Calculated properties

Task: estimate the BEEF-vdW on rev-vdW-DF2 geometries result for an ordered monolayer of the phosphonic acid C12H11O3P (R-PO(OH)2 → RPO3H* + ½ H2, R = biphenyl-4-yl) on pristine (110) facet of W (3.54 molecules per nm², 1 per cell) (remark: not checked against measurements).
Answer: reaction energy per molecule relative to the uncoated surface and gas-phase molecules (negative = favorable) -2.79 eV and WF of the uncoated surface 5.05 eV

Task: estimate the rev-vdW-DF2 result for an ordered monolayer of the silanetriol C12H28O3Si (O-H* + R-Si(OH)3 → O-Si(OH)2R* + H2O, R = dodecyl) on hydroxylated α-Al2O3(0001), with 15.3 bridging OH per nm² (3.41 molecules per nm², 2 per cell) (remark: not checked against measurements; the silanes aren't cross-linked).
Answer: reaction energy per molecule relative to the uncoated surface and gas-phase molecules (negative = favorable) -1.33 eV and grafting energy per unit area from the vapour onto the ungrafted surface (negative = favourable) -4.5 eV/nm²

Q: What does optB88-vdW on rev-vdW-DF2 geometries give for an ordered monolayer of the thiol C11H24S (R-SH → RS* + H*, R = undecyl, H* on a surface anion) on bare (-111)-oriented monoclinic ZrO2 surface (4.51 molecules per nm², 2 per cell) (remark: not checked against measurements; protons moved, so the layer isn't quite the equation's product)?
A: The reaction energy per molecule relative to the uncoated surface and gas-phase molecules (negative = favorable) is -2.38 eV.

Q: What does rev-vdW-DF2 give for an ordered monolayer of the thiol C12H26S (R-SH → RS* + ½ H2, R = dodecyl) on pristine (111) facet of Au (3.92 molecules per nm², 2 per cell) (remark: not checked against measurements; without the metal adatoms that real thiolates bind; without the herringbone reconstruction)?
A: The reaction energy per molecule relative to the uncoated surface and gas-phase molecules (negative = favorable) is -1.49 eV and the grafting energy per unit area from the vapour onto the ungrafted surface (negative = favourable) is -5.9 eV/nm².

Q: What does BEEF-vdW on rev-vdW-DF2 geometries give for an ordered monolayer of the thiol C4H10S (R-SH → RS* + ½ H2, R = butyl) on pristine (111) facet of Ni (5.5 molecules per nm², 2 per cell) (remark: not checked against measurements)?
A: The reaction energy per molecule relative to the uncoated surface and gas-phase molecules (negative = favorable) is -1.39 eV and the WF of the uncoated surface is 5.28 eV.

Q: What does rev-vdW-DF2 give for an ordered monolayer of the phosphonic acid C6H7O3P (R-PO(OH)2 → RPO3H* + H*, R = phenyl, H* on a surface anion) on bare (001)-oriented monoclinic HfO2 surface (3.79 molecules per nm², 2 per cell) (remark: not checked against measurements; includes a rearrangement of the surface)?
A: The reaction energy per molecule relative to the uncoated surface and gas-phase molecules (negative = favorable) is -3.67 eV and the grafting energy per unit area from the vapour onto the ungrafted surface (negative = favourable) is -13.9 eV/nm².

Task: estimate the BEEF-vdW on rev-vdW-DF2 geometries result for an ordered monolayer of the sulfonic acid C18H38O3S (R-SO3H → RSO3* + H*, R = octadecyl, H* on a surface anion) on bare (111) surface of Cu2O (4.84 molecules per nm², 3 per cell) (remark: not checked against measurements; a non-stoichiometric surface may be more stable; not every molecule is bonded to the surface; protons moved, so the layer isn't quite the equation's product; includes a rearrangement of the surface).
Answer: reaction energy per molecule relative to the uncoated surface and gas-phase molecules (negative = favorable) -2.39 eV

Q: What does BEEF-vdW on rev-vdW-DF2 geometries give for an ordered monolayer of the phosphonic acid C11H25O4P (R-PO(OH)2 → RPO3H* + H*, R = 11-hydroxyundecyl, H* on a surface anion) on bare monoclinic WO3(001) (3.69 molecules per nm², 2 per cell) (remark: not checked against measurements; protons moved, so the layer isn't quite the equation's product)?
A: The reaction energy per molecule relative to the uncoated surface and gas-phase molecules (negative = favorable) is -2.00 eV.